{"formula": "tetragonal BiIn3Te4", "sg": "I4/mmm", "xc": "PBEsol", "remark": "doubtful", "density of states within about 0.2 eV of the Fermi level [states/eV per atom]": 0.545}
{"formula": "rhombohedral Ga2In3As5", "sg": "R3m", "case": "(0001) plane strained biaxially by +3%, remaining dimensions unchanged", "xc": "SevenNet-l3i5 (machine-learned potential)", "lowest optical phonon at the zone centre (negative if imaginary) [cm⁻¹]": 35.38}
{"formula": "tetragonal AuAgMgGeS4", "sg": "I-4", "xc": "PBEsol+D3(BJ)", "remark": "doubtful: the cell and its end members may not have kept one structure", "energy of mixing from MgAg2GeS4 and MgAu2GeS4 in the I-4 structure [meV/atom]": 0.090}
{"formula": "rhombohedral Sn2LiNaI6", "sg": "R3", "xc": "PBEsol", "bulk modulus [GPa]": 17}